| Crystal | Space group | Case | experiment | Theory | Remark | Result |
|---|---|---|---|---|---|---|
| NaGaSe2O8 | C2/m | - | - | HSE12s | - | lowest optical phonon at the zone centre (negative if imaginary) 77.25 cm⁻¹ |
| Nb5VIn2 | I4/mmm | - | - | r2SCAN+SOC | - | volume 18.3 Å³ per atom |
| SrMn2Sb2 | P-3m1 | biaxially strained by -2% in the (0001) plane | - | AM05 | not the ground state | magnetic moment 1.29 μB per atom |
| RbNiSe2 | I-4m2 | - | - | PBEsol | - | elastic Debye temperature 237.3 K |
| SbSO | I4/mmm | - | - | LDA | - | lowest optical phonon at the zone centre (negative if imaginary) 50.93 cm⁻¹ |
| Pb5Se7 | C2/m | - | - | SOGGA11 | - | density of states within about 0.4 eV of the Fermi level 0.413 states/eV per atom |
| Hf3N2 | R3m | - | - | PBEsol | - | volume 13.6 Å³ per atom |
| GeH2 | P43212 | - | - | rVV10 | - | density 3.147 g/cm³; mean distance to the nearest neighbour 1.676 Å; lattice constant a 4.552 Å; lattice constant c 7.605 Å; mean distance from the H site to its first shell of neighbours 1.676 Å |
| Sb4Se3 | R-3m | pressurized to 1 GPa | - | rVV10 | - | change in volume -2.423 % |
| BaPdRhGe2 | I-4m2 | - | - | PBEsol | without LO-TO splitting | highest zone-center phonon 240 cm⁻¹ |
| Ga6AsP2Sb3 | C2/m | at the lattice parameters of In6AsP2Sb3 | - | PBEsol | - | lowest optical phonon at the zone centre (negative if imaginary) -55.77 cm⁻¹ |
| BeCu2Br4 | I-42m | - | - | MACE-MPA-0 (machine-learned potential) | - | lowest optical phonon at the zone centre (negative if imaginary) 43.21 cm⁻¹ |
| C40 TaGe2 | - | pressurized to 15 GPa | TaGe2 (C40, P6222) at ambient pressure: band gap 0 eV (a metal, no gap) | HSE06 | - | theoretical band gap 0.00 eV |
| YMoO3 | Pnma | +1.2% uniaxial deformation along [001] | - | PBEsol | not the ground state | magnetic moment 0.15 μB per atom |
| Hf3VP4 | P3m1 | at the lattice parameters of Hf3TiP4 | - | HSE06 | - | magnetic moment 0.26 μB per atom |
| Sc2N | P63mc | - | - | PBEsol | - | formation energy -1.38 eV per atom |
| TaWMo2C4 | P3m1 | - | - | AM05 | - | density of states within about 0.2 eV of the Fermi level 0.345 states/eV per atom |
| Pt3SSe3Te2 | P3m1 | - | - | r2SCAN+D3(BJ) | - | volume 22.1 Å³ per atom |
| PdTeO4 | C2/c | - | - | LDA | - | electron effective mass 2.23 electron masses |
| RuGa2 | Fddd | biaxially strained by +1% in the (100) plane | - | r2SCAN | - | energy relative to the unstrained cell 3.174 meV/atom; mean in-plane stress, positive in tension 3.572 GPa |
| Sn5C2Ge3 | R3m | at 4 GPa | - | PBEsol | without LO-TO splitting | highest zone-center phonon 562 cm⁻¹ |
| TiAgCo4 | F-43m | - | - | r2SCAN | doubtful | magnetic moment 0.95 μB per atom |
| La2BiO2 | I4/mmm | +0.8% biaxial strain in the (001) plane | - | HSE06 | without LO-TO splitting | highest zone-center phonon 430 cm⁻¹ |
| MgPtPdAl | F-43m | - | - | HSEsol | - | volume 14.5 Å³ per atom |
| K6Au2SeS3 | R3 | - | - | r2SCAN | - | static dielectric constant 6.3 |
| Au4CuSn | Cmmm | - | - | r2SCAN | - | density of states within about 0.2 eV of the Fermi level 0.287 states/eV per atom; Drude plasma energy (mean over directions) 7.519 eV; resistivity times mean free path, ρλ (mean over directions) 10.18 10⁻¹⁶ Ω m² |
| ordered In0.5Ga0.5S | Ima2 | - | - | r2SCAN | - | theoretical band gap 1.01 eV |
| MgBeSi2As4 | I-4 | - | - | PBEsol | - | electron effective mass 0.44 electron masses |
| Hg6Se2Te3S | C2 | - | - | SevenNet-l3i5 (machine-learned potential) | doubtful: it relaxed to a cell whose proportions differ from the given one's by over 8%; without LO-TO splitting | highest zone-center phonon 295 cm⁻¹ |
| CsHgInF6 | P312 | - | - | r2SCAN | - | density 4.819 g/cm³; mean distance to the nearest neighbour 2.216 Å; lattice constant a 5.966 Å; lattice constant c 6.285 Å; mean distance from the F site to its 2 nearest neighbours 2.201 Å |
| Ra2AsI | R-3m | - | - | rev-vdW-DF2 | - | lowest optical phonon at the zone centre (negative if imaginary) 52.59 cm⁻¹ |
| PbSn2ZnS4 | Cm | biaxially strained by +3% in the (100) plane | - | r2SCAN | - | longest distance from Pb to its first shell of neighbours 3.414 Å; strain normal to the (100) plane -3.127 % |